Simulation summary

crystal, case, functional, remark, Arrhenius activation energy of molecular desorption (250 °C) [eV], log10 of the rate constant of molecular desorption in s⁻¹ (150 °C), log10 of the rate constant of molecular desorption in s⁻¹ (250 °C), log10 of the rate constant of molecular desorption in s⁻¹ (350 °C), log10 of the rate constant of molecular desorption in s⁻¹ (450 °C)
amorphous HfO2 with 6.7 OH per nm², "H2O adsorbed on a full inhibitor layer of hexamethyldisilazane (bound by SiMe3(NHSiMe3) + H* → SiC3H9* + SiC3H11N; 2.5 per nm²), 1.19 nm² cell", transition-state theory on HSE06-D3(BJ)//r²SCAN+rVV10, r2SCAN+rVV10 missed its lab check on layers' densities and losses; one patch of a glass that a learned potential made, 0.78, 7.3, 9.1, 10.2, 11.1